DFT results

We ran sX-LDA on a (010)-oriented Al1 As3 B1 Ga1 surface in Cm, No. 8 (film thickness 3.8 Å) and found that its theoretical smallest direct gap is 2.214 eV.

We ran TASK on a (010)-oriented B1 Br1 Mg2 N2 surface in C2/c, No. 15 (film thickness 9.9 Å) and found that its ionization energy is 5.21 eV.

When Ag3 Mg2 O6 Pt1 in C2/m, No. 12 is calculated with MACE-MPA-0 (machine-learned potential), the volume is 13.0 Å³/atom.

We ran HSE06 on Si substituting for N (next to 3 Mg, 1 Ti and 2 Zr) in Mg2ZrTiN4 in P2/m (1 in 16) and found that its theoretical widest gap near the Fermi level is 0.513 eV and its theoretical gap between filled and empty levels is 0.000 eV.

When Ge incorporated on the W sublattice in D019 WCo3 (1 out of 6) is calculated with PBEsol (remark: doubtful), the net spin moment of the cell is 1.089 μB.

When a (100)-oriented Co2 Cs1 P2 surface in I4/mmm, No. 139 (film thickness 7.3 Å) is calculated with LDA, the density of states within about 0.2 eV of the Fermi level is 0.705 states/eV per atom, the spin polarisation near the Fermi level is -11.65 % and the largest spin moment on one atom is 0.411 μB.

When Rb2MgClBr3 in Immm is calculated with HSE12+SOC, the theoretical smallest direct gap is 5.612 eV.

When ordered AlAs0.25Sb0.75 in I-42m, No. 121 is calculated with OFR2, the volume is 27.4 Å³/atom.

When In substituting for Sn in SrIrZnSn in R3m (1 in 8) is calculated with r²SCAN, the substitution energy is 0.32 eV.

When Pb incorporated on the In sublattice (site 2 of 3) in Al4 As5 In3 Sb2 in Cm, No. 8 (1 out of 9) is calculated with SCAN (remark: doubtful), the net spin moment of the cell is 0.375 μB and the largest spin moment on one atom is 0.048 μB.

We ran HSEsol on a (110)-oriented Al1 Mn1 V4 surface in P4/mmm, No. 123 (film thickness 8.4 Å) and found that its work function is 4.83 eV.

We ran HLE16 on Ti incorporated on the Cd sublattice in B1 CdS (1 out of 27) (remark: doubtful: the moment doesn't fit the electron count, so bands are partly filled on this k-mesh) and found that its net spin moment of the cell is 1.662 μB and its largest spin moment on one atom is 1.498 μB.

When La6AlCrO2 in Fm-3m is calculated with LDA, the density of states within about 0.4 eV of the Fermi level is 0.958 states/eV per atom, the spin polarisation near the Fermi level is 0.70 % and the largest spin moment on one atom is 3.964 μB.

We ran HSE06 on Ag4Al3GaS8 in C2 and found that its volume is 21.4 Å³/atom.

We ran LDA (VWN) on Cr incorporated on the Ga sublattice in zinc-blende GaN (with 12.5% chromium) and found that its net spin moment of the cell is 2.984 μB and its largest spin moment on one atom is 2.411 μB.

When F incorporated on the C sublattice in C1 P1 Sc3 in Cmcm, No. 63 (1 out of 6) is calculated with r²SCAN, the lattice constant a is 3.545 Å, the lattice constant b is 11.04 Å, the lattice constant c is 8.496 Å, the mean distance from the doped site to its 6 nearest neighbours is 2.416 Å and the change in volume per atom is -0.100 %.

When Ag2 Ba1 Ca1 F2 S2 in P4mm, No. 99 is calculated with r²SCAN, the theoretical band gap is 1.71 eV.

We ran PBEsol on In incorporated on the Zn sublattice (next to 4 Te) in Hg1 Se1 Te1 Zn1 in P-4m2, No. 115 (1 out of 8) and found that its substitution energy is 0.77 eV.

When a (010)-oriented Hg1 Na1 Se1 surface in C2/m, No. 12 (film thickness 8.0 Å) is calculated with PBEsol, the ionization energy is 4.90 eV.

We ran r²SCAN on a (100)-oriented Cu2 Ge1 Se2 Te1 surface in Imm2, No. 44 (film thickness 8.1 Å) and found that its mean distance to the nearest neighbour is 2.394 Å, its distance between the film's outermost nuclei is 6.693 Å and its shortest distance between two atoms is 2.322 Å.

When a (110)-oriented Ir1 Nb1 Ta1 Ti1 surface in F-43m, No. 216 (film thickness 8.9 Å) is calculated with BLYP (remark: doubtful: it includes the strain energy of another functional's geometry), the surface energy is 1.73 J/m2.

When a neutral vacancy on the Ga sublattice (site 2 of 2) in Ga2 Ir4 Mg1 Ni1 in P4/mmm, No. 123 (32-atom supercell, referenced to the pure elements) is calculated with MACE-MPA-0 (machine-learned potential), the defect formation energy is 3.51 eV.

When a neutral vacancy on the Ti sublattice in Al2 Mo5 Ti1 in P-4m2, No. 115 (calculated in a cell of 32 atoms) is calculated with r²SCAN, the density of states within about 0.4 eV of the Fermi level is 0.639 states/eV per atom.

When a neutral W interstitial in W2S3Se in Pc (48-atom cell, from the pure elements) is calculated with MACE-MPA-0+D3(BJ) (machine-learned potential), the defect formation energy is 2.96 eV.